formula & system & method & remark & e31 [C/m²] & e15 [C/m²] & effective piezoelectric stress coefficient e31,f of a clamped film [C/m²] \\
\hline
wurtzite Zn0.67Mg0.33O with Sc on 12.5% of the cation sites and compensating vacancies on 6.25% of the cation sites & stress-free, one quasi-random Zn23Mg16Sc6O48 cell, single domain & PBEsol & not checked against measurements & -0.44 & -0.32 & -2.48 \\
w-ZnO with 8.33% Sc and 4.17% compensating vacancies on the cation sublattice & zero stress, one Zn42Sc4O48 special quasirandom structure (SQS), single-domain & PBEsol & not checked against measurements & -0.39 & -0.39 & -2.72 \\